[r2SCAN with HSE06 band edges] Al8SbAs7 (space group F-43m), Sb antisite on the Al site, reduced coordinates (0.62, 0.62, 0.62), position 16e (remark: further charges may be stable): PL FWHM (300 K, hole capture, initial charge 0) = 0.27 eV
[r2SCAN] (10-12) CuYbSi surface (space group P63/mmc), CuSi termination above 2 Yb: specific surface energy = 1.15 J m-2
[r2SCAN] TiBi2 (space group Fddd), neutral Bi vacancy, site 16f at 0.12 0.29 0.12, Bi-rich: formation energy before geometry optimization = 1.86 eV, change in total magnetic moment = 0.0 Bohr magnetons
[HSE06] In4AsP3 (space group Amm2), (001) surface, ending in half a plane of In over AsP, from the bulk band edges: electron affinity (EA) = 3.86 eV
[r2SCAN] (001) IrTi2 surface (space group I4/mmm), Ti termination above Ir: azimuthally averaged tensile surface stress = 2.0 N/m
[r2SCAN+rVV10] Cd3HgTe4 (space group P-43m), neutral Cd-site vacancy, Cd-rich: formation energy before geometry optimization = 2.98 eV, change in total magnetic moment = 0.0 Bohr magnetons
[HSE06] zinc-blende GaP (space group F-43m), O on P's site next to interstitial H: total magnetisation (charge state +2) = 0 Bohr magnetons, total magnetisation (charge state 0) = 0 Bohr magnetons
[HSE06] (10-2) LaCsP4O12 surface (space group P21), half a layer of O termination above O, from the bulk band edges: ionisation energy = 9.47 eV
[r2SCAN] Sr2Au3Ga5 (space group Ibam), neutral Au vacancy, site 4a at 0 0 0.25, Au-rich: E_form = 1.26 eV
[DD-RSH-CAM] Ba2Hf3O8 (space group C2/m), Hf on Ba's site: (+/2+) level relative to the valence band maximum = 5.84 eV, (+/2+) level's depth below the conduction band minimum = 1.42 eV, (0/+) level relative to the valence band maximum = 6.06 eV, (0/+) level's depth below the conduction band minimum = 1.20 eV
[HSE06] half-Heusler RhZrSb, Zr-site vacancy: (+/2+) level relative to the valence band maximum = 0.13 eV, (+/2+) level's depth below the conduction band minimum = 1.41 eV, (0/+) level relative to the valence band maximum = 0.22 eV, (0/+) level's depth below the conduction band minimum = 1.32 eV, (-/0) level relative to the valence band maximum = 0.30 eV, (-/0) level's depth below the conduction band minimum = 1.24 eV
[r2SCAN] SrxBa1−xTiO3 (x = 0.238) (space group Pm-3m), randomly substituted solid solution (remark: The cell didn't keep the structure that is given, since the atoms of one kind of site moved 0.12 Å together, so its values are those of a distorted form): ⟨Sr–O⟩ bond length = 2.80 angstrom, ⟨Ba–O⟩ bond length = 2.84 angstrom
[r2SCAN] (001) Ga3Rh4Co surface (space group Pmmm), Rh termination above Ga and, on the other side, RhGa termination above Rh: average surface formation energy = 1.66 J m-2, average of the principal surface stresses (mean of both faces, tension positive) = 3.5 N/m
[r2SCAN+rVV10 with HSE06 band edges] Janus SnSeS, S self-interstitial, in the growth regime where the defect forms most readily (remark: further charges may be stable): defect formation enthalpy with the Fermi energy at midgap = 0.96 eV
[r2SCAN] (111) C15 Mg2Th surface, Th termination above Mg and, on the other side, 3 Mg termination above Th: average surface formation energy = 1.06 J m-2, average of the principal surface stresses (mean of both faces, tension positive) = 1.2 N/m
[r2SCAN] zinc-blende SiGe (space group F-43m), complex of a H interstitial and a Ge-site vacancy, ordered alloy phase (remark: v_Ge–H_i(-2) can rearrange into a lower defect; v_Ge(-1) can rearrange into a lower defect): binding energy for V_Ge^- + H_i^- ⇌ (V_Ge-H_i)^2- (positive if bound) = 1.79 eV
[r2SCAN with HSE06 band edges] Al2CS (space group I-42d), C-site vacancy, in the growth regime where the defect forms most readily (remark: further charges may be stable): ΔE_f(q = +3) with the Fermi energy at the VBM = -0.59 eV, ΔE_f(q = +2) with the Fermi energy at the VBM = -0.79 eV, ΔE_f(q = +1) with the Fermi energy at the VBM = 0.84 eV, ΔE_f(q = 0) with the Fermi energy at the VBM = 2.85 eV, ΔE_f(q = -1) with the Fermi energy at the VBM = 5.91 eV
[r2SCAN+rVV10] Tl3BSe3 (space group P21/m), self-trapped hole polaron (remark: no self-trapped carrier was found): polaron binding energy = 0.00 eV
[r2SCAN] (BaxSr1−x)2In2O5 (x = 0.357) (space group Ima2), randomly substituted solid solution: cell volume per atom = 16.1 Å³/atom
[r2SCAN+U] (110) V2O3 surface (space group Iba2), V termination above 3 O, from the bulk band edges: electron affinity (EA) = 3.47 eV
[r2SCAN] (100) olivine-type ZnNa2Cl4 surface, Na termination above 2 Cl: perpendicular relaxation of the outermost sodium atoms away from the slab's central plane = -0.62 angstrom
[r2SCAN] (GdxLa1−x)2CuO4 (x = 0.125) (space group I4/mmm), randomly substituted solid solution: formation enthalpy = -2.87 eV per atom
[r2SCAN with HSE06 band edges] OsSbSe (space group P21/c), Cl on the Se site: (0/+) level relative to the valence band maximum = 1.05 eV, (0/+) level's depth below the conduction band minimum = 0.74 eV, (-/0) level relative to the valence band maximum = 1.23 eV, (-/0) level's depth below the conduction band minimum = 0.56 eV
[DD-RSH-CAM] LiCaYBr6 (space group P-31c), Br vacancy: (0/+) level relative to the valence band maximum = 5.24 eV, (0/+) level's depth below the conduction band minimum = 1.54 eV, (-/0) level relative to the valence band maximum = 5.75 eV, (-/0) level's depth below the conduction band minimum = 1.02 eV
[r2SCAN] GaSiO3 (space group P-31m), neutral O vacancy, O-rich: E_form = 5.99 eV
[r2SCAN] (101) MgOHF surface (space group Pnma), H termination above F, from the bulk band edges: electron affinity (EA) = 1.20 eV
[HSE06] (10-11) 2H-GaAgO2 surface (space group P63/mmc), half a layer of Ga termination above O, from the bulk band edges: ionisation energy = 5.66 eV
[r2SCAN] (123) alpha-Al11La3 surface, 2 Al termination above Al: azimuthally averaged tensile surface stress = 0.5 N/m
[r2SCAN] skutterudite Os4NdSb12, neutral Nd-site vacancy, Nd-rich: E_form = 3.69 eV
[HSE06] HgZnTe2 (space group Pmc21), (100) surface, ending in ZnTe over HgTe, from the bulk band edges: electron affinity (EA) = 4.33 eV
[r2SCAN+rVV10] (010) C2H4O6P2Sn2 surface (space group P21/c), O termination above O and Sn, from the bulk band edges: ionisation energy = 5.53 eV
[HSE06] MgO, diffusion of interstitial Pt, neutral charge state: 3D migration barrier = 0.89 eV